We ran DFT-LDA on vanadium aluminum carbide (V2AlC) (P63/mmc) (in the unit cell of Ti2AlC) and found that its density of electronic states g(E) within roughly 0.2 eV on either side of the Fermi level is 0.680 states/eV per atom.
When MoReSe4 (P-6m2) is calculated with DFT-LDA, the density of electronic states g(E) within roughly 0.2 eV on either side of the Fermi level is 0.631 states/eV per atom.
We ran PBE0 on GeSi4C5 (I-4m2) (in the unit cell of SnSi4C5) and found that its calculated minimum direct band gap is 3.199 eV.
We ran DFT-LDA on monoclinic zinc tungstate (-1.5% [100] uniaxial strain) and found that its calculated minimum direct band gap is 2.779 eV.